Ca2MoCu (Pmma, No. 51); r2SCAN; mean atomic volume 27.5 Å³/atom